Within r2SCAN, GaScIn2N4 [Cm, monoclinic] (+2% biaxial strain in the (100) plane) (remark: without LO-TO splitting) is found to have a top zone-centre optical mode of 596 cm^-1. WIr7 [Fm-3m, cubic] was studied in GFN1-xTB (tight binding) (remark: without LO-TO splitting), where its top zone-centre optical mode equals 143 cm^-1. AgAl4 [R-3m, rhombohedral] was studied in PBEsol (remark: without LO-TO splitting), where its top zone-centre optical mode equals 332 cm^-1. Al4PAs2Sb [P-42m] was studied in PBEsol (remark: without LO-TO splitting), where its top zone-centre optical mode equals 388 cm^-1. GaBrI2 [P-1, triclinic] was studied in HSE06+D3 (remark: without LO-TO splitting), where its top zone-centre optical mode equals 300 cm^-1. WMo8 [I4/mmm] (+3.6% biaxial strain in the (100) plane) was studied in PBEsol (remark: without LO-TO splitting), where its top zone-centre optical mode equals 250 cm^-1. Within HSE06, LaNi2Ga2 [I4/mmm, tetragonal] (remark: without LO-TO splitting) is found to have a top zone-centre optical mode of 237 cm^-1. LaTi2Si4 [I4/mmm, tetragonal] was studied in PET-OMat-S (machine-learned potential) (remark: without LO-TO splitting), where its top zone-centre optical mode equals 369 cm^-1.